We ran r2SCAN with spin-orbit coupling, self-consistent on hexagonal FeCo7 (space group P-6m2, hexagonal) and found that its self-consistent anisotropy constant K in r2SCAN is -2.72 MJ/m³ and its self-consistent anisotropy energy per magnetic atom in r2SCAN is -0.184 meV. We ran r2SCAN+rVV10 on monoclinic CuMoO3 (space group C2/c, monoclinic) and found that its density is 5.95 g/cm³, its energy above competing phases is 53 meV/atom and its cohesive energy is 5.36 eV/atom. We ran r2SCAN+rVV10 on rhombohedral ZnInSbTe (space group R3m, rhombohedral) and found that its density is 5.64 g/cm³, its energy above competing phases is 43 meV/atom and its cohesive energy is 2.73 eV/atom. When monoclinic Rb5ZnGeBr3 (space group P21/m, monoclinic) is calculated with r²SCAN, the net magnetic moment is 0.0 μB per atom. We ran r2SCAN+rVV10 on monoclinic Mn12As3NTe6 (space group Cm, monoclinic) and found that its largest atomic moment is 4.14 μB, its magnetisation is 0.00 T and its lead of parallel spins over the best other order is -420.3 meV per magnetic atom. When monoclinic V2O5 (space group C2/m, monoclinic) is calculated with r2SCAN+rVV10, the net magnetic moment is 0.0 μB per atom. When rhombohedral Mg6FeRu3 (space group R32, rhombohedral) is calculated with r²SCAN, the density is 5.08 g/cm³, the energy above competing phases is 54 meV/atom, the cohesive energy is 3.43 eV/atom and the states at Fermi level is 0.57 per eV per atom. When monoclinic NiZnAsBr (space group P21/m, monoclinic) is calculated with r2SCAN+rVV10, the density is 6.06 g/cm³, the energy above competing phases is 46 meV/atom, the cohesive energy is 3.29 eV/atom and the states at Fermi level is 0.24 per eV per atom. We ran r²SCAN on monoclinic Hf6Zr2C (space group P21/m, monoclinic) and found that its volume is 21 Å³ per atom. When orthorhombic Ti5GaN2 (space group Cmcm, orthorhombic) is calculated with the learned potential PET-MAD, at its own relaxed structure and not DFT's, the volume in a learned potential, at its own relaxed structure is 13.12 Å³ per atom, the formation energy in a learned potential, at its own relaxed structures is -1.282 eV per atom and the energy above rivals in a learned potential, at its own relaxed structures is 0.0 meV per atom. We ran r²SCAN on HfI2Br (space group C2/m) and found that its formation energy is -1.1 eV per atom. When hexagonal MgHfS2 (space group P63/mmc, hexagonal) is calculated with HSE06 with spin-orbit coupling, the excess of the least direct gap over the band gap by HSE06 with spin-orbit coupling is 0.74 eV and the narrowing of HSE06's band gap by spin-orbit coupling is 0.02 eV. We ran diffusion Monte Carlo on cohesion (with LDA's fixed nodes) on Be6SiC4 (space group P-4m2) and found that its cohesive energy by diffusion Monte Carlo is 5.20 eV per atom. We ran r²SCAN on tetragonal Ti2VAl (space group P4/mmm, tetragonal) and found that its largest atomic moment is 1.97 μB, its magnetisation is 0.36 T, its size of the spin polarisation at Fermi level is 75 % and its lead of parallel spins over the best other order is 53.3 meV per magnetic atom. We ran r²SCAN on Li6SrLa4V8O24 (space group P2) and found that its largest atomic moment is 1.18 μB, its magnetisation is 0.00 T and its lead of parallel spins over the best other order is -37 meV per magnetic atom. When orthorhombic Zr5GaBi2 (space group Pnma, orthorhombic) is calculated with r2SCAN+rVV10, the net magnetic moment is 0.0 μB per atom.